{"compound": "La2ZrZn", "space_group": "P4mm", "method": "DFT-r2SCAN", "net spin moment [μB/atom]": 0.00}
{"compound": "tetragonal CuPdNi₂N", "space_group": "P4/mmm", "method": "DFT-r2SCAN", "net spin moment [μB/atom]": 0.20}
{"compound": "orthorhombic In₆HfSc₅", "space_group": "Immm", "method": "DFT-r2SCAN", "net spin moment [μB/atom]": 0.00}
{"compound": "monoclinic PuUO₅", "space_group": "C2/c", "method": "r2SCAN+U", "net spin moment [μB/atom]": 0.00}
{"compound": "tetragonal Ga₂AuRh₄Ni", "space_group": "P4/mmm", "method": "DFT-r2SCAN", "net spin moment [μB/atom]": 0.35}
{"compound": "monoclinic Al₉Mn₃Y", "space_group": "C2/m", "method": "DFT-r2SCAN", "net spin moment [μB/atom]": 0.00}
{"compound": "monoclinic Co₂Y₂GeSiC", "space_group": "Cm", "method": "DFT-r2SCAN", "net spin moment [μB/atom]": 0.00}
{"compound": "trigonal MoSrKF₆", "space_group": "P3̄1c", "method": "r2SCAN+U", "net spin moment [μB/atom]": 0.33}